DFT results

The point defect Mg_Cu in cuprite (Cu2O) (charge +1, atom: O with 3 Cu at 1.85 to 1.87 Å and 1 Mg at 1.94 Å, 1.6 Å from the defect) was studied in HSE06 ΔSCF on r2SCAN geometries (remark: such values missed their lab check), where its O 1s binding energy shift with respect to the pristine bulk equals 0.20 eV. Within HSE06-D3(BJ) on r2SCAN+rVV10 geometries, a 5-layer stack of WS2 in AbA BcB AbA BaB CbC stacking (stacking order: bottom → top, anions: uppercase) (remark: not checked against measurements) is found to have a ΔV (top vacuum − bottom vacuum) of 49.5 mV and a vertical 2D polarization (up is positive) of 0.438 pC/m. A gain peak (mostly the antisymmetric C-H stretch of CH3 bonded to N; the lower in wavenumber of 2 such) in the infrared difference spectrum (after less before, reacting groups only, field normal to the surface, 20 cm-1 line width) of the step SiMe3(NMe2) → SiMe3* + NMe2* on bare Si(100), with buckled dimers (p(2×2)) (1.2 nm² cell) was studied in r2SCAN+rVV10 (remark: not checked against measurements; this method's intensities are noisy on Si and Ge, and weak ones by twofold or more; the product may have lower forms), where its height-matched single-line IR intensity gained per simulation cell equals 24 km/mol. Within DFT-PBEsol, the point defect As_i in α-CaF2 (minimum-energy geometry along the jump path) (remark: a rival form or path lies close; not checked against measurements) is found to have a relaxation volume in charge state -1 with the Fermi level at the valence band maximum of 37.2 Å³ and a relaxation volume ΔV_rel of the -1 charge state, Fermi energy at the conduction band edge of 26.4 Å³.